Calculations on O interstitial defect in a low-density amorphous InGaZnO4 network (5.53 g cm⁻³) (at a site where it rests at charge 0 as a peroxide ion, with O bonded to Zn at 2.00 Å, In at 2.16 Å, and O bonded to Zn at 2.06 Å, Zn at 2.11 Å, In at 2.28 Å) with HSE06 (relaxed in HSE06) (remark: a learned potential made the glass; not checked against measurements, and a related check on crystals missed; the RPA puts such levels lower in energy; one site in one model; includes a lasting rearrangement of the glass) yield a transition level (0/−2) below Ec of 0.94 eV. With HSE06 (relaxed in HSE06), we obtain for molecular O2 at an interstitial site in a-In-Zn-O (In:Zn atomic ratio 1:1) (at a site beside a void where it rests at charge 0 as a triplet O2 molecule, with O bonded to Zn at 2.30 Å, In at 2.46 Å, and O bonded to Zn at 2.47 Å) (remark: a learned potential made the glass; not checked against measurements, and a related check on crystals missed; one site in one model; includes a lasting rearrangement of the glass) a double acceptor level (−1/−2) below Ec of 0.84 eV. With DFT (r2SCAN), we obtain for self-trapped holes (a peroxide at charge +2) in amorphous Ga-Zn oxide (Ga:Zn = 1:5) (on atoms within a few Å of an O site at the top of the valence band, originally bonded to Zn at 1.90 Å, Zn at 1.98 Å, Zn at 1.98 Å, Zn at 2.01 Å) (remark: a learned potential made the glass; not checked against measurements, and a related check on crystals missed; a single hole may be bound too weakly; one site in one model; includes a lasting rearrangement of the glass; the holes would rather be in the valence band) a double donor level (+2/+1) below Ec of 1.43 eV, a donor level (+1/0) below Ec of 1.49 eV, a double donor level (+2/+1) above Ev of -0.08 eV and a donor level (+1/0) above Ev of -0.14 eV. With HSE06 (relaxed in HSE06), we obtain for interstitial H in amorphous In-Al-Zn oxide (In:Al:Zn = 3:1:2) (154-atom sample no. 3) (remark: a learned potential made the glass; not checked against measurements; the RPA puts such levels lower in energy) a charge transition level ε(+1/-1) below the CBM using the lowest-energy site of each charge state (-1 state restricted to the hydride) of -0.98 eV and a (+1/-1) charge transition level below the conduction band minimum, between the most stable site of each charge state of -0.70 eV. With DD-PBE0, we obtain for H interstitial in amorphous In-Ga-Sn-O (In:Ga:Sn = 4:1:1) (mean over sites) (remark: a learned potential made the glass; not checked against measurements) a (+1/-1) transition level below the conduction band minimum (only hydride configurations counted for charge -1) of -1.06 eV. With HSE06 (relaxed in HSE06), we obtain for an O vacancy in amorphous In-Ga-Zn oxide (In:Ga:Zn = 2:1:1) (171-atom sample no. 2) (remark: a learned potential made the glass; not checked against measurements; the RPA puts such levels lower in energy) a (+2/0) charge transition level below the conduction band minimum, between the most stable site of each charge state of -0.42 eV. Calculations on H interstitial in amorphous In-Sn-Zn-O (In:Sn:Zn = 4:1:1) (mean over samples) with DFT (r2SCAN) (remark: a learned potential made the glass; not checked against measurements; the RPA puts such levels lower in energy) yield a charge transition level ε(+1/-1) below the CBM using the lowest-energy site of each charge state (-1 state restricted to the hydride) of -1.47 eV. Calculations on interstitial Mo in B-Nb2O5 in C2/c with DD-RSH-CAM (remark: a lower state may be missing; less sure for a partly filled d or f shell; this method missed its lab check) yield a transition level (+3/+1) below Ec of 0.97 eV and a donor level (+1/0) below Ec of 0.60 eV. Calculations on Zn on B's site beside an adatom of H in free-standing monolayer h-BN with rev-vdW-DF2 (remark: the conduction band edge is a weakly bound state; such values missed their lab check) yield an acceptor level (0/−1) below Ec of 1.02 eV and a double acceptor level (−1/−2) below Ec of -0.82 eV. Calculations on Cl occupying the oxygen site in amorphous 3:1:1 In-Ga-Zn oxide (at an O site originally bonded to In at 2.06 Å, In at 2.06 Å, In at 2.17 Å) with HSE06 (relaxed in HSE06) (remark: a learned potential made the glass; not checked against measurements; one site in one model; one of its charges may have a lower form; includes a lasting rearrangement of the glass) yield a transition level (+1/−1) below Ec of -0.66 eV. Calculations on O interstitial in an amorphous In-Ga mixed oxide (In:Ga = 2:1 by moles of metal) (at a site where it rests at charge 0 as a peroxide ion, with O bonded to Ga at 2.07 Å, In at 2.31 Å, In at 2.55 Å, and O bonded to In at 2.14 Å, In at 2.19 Å) with HISS (remark: a learned potential made the glass; not checked against measurements, and a related check on crystals missed; a single hole may be bound too weakly; one site in one model) yield an acceptor level (0/−1) below Ec of 0.66 eV. With DFT (r2SCAN), we obtain for molecular O2 at an interstitial site in a-Ga-Zn-O (Ga:Zn atomic ratio 5:1) (at a site beside a void where it rests at charge 0 as a triplet O2 molecule, with O bonded to no metal, and O bonded to no metal) (remark: a learned potential made the glass; not checked against measurements, and a related check on crystals missed; one site in one model) a transition level (0/−2) below Ec of 0.76 eV, an acceptor level (0/−1) below Ec of 0.90 eV and a double acceptor level (−1/−2) below Ec of 0.61 eV.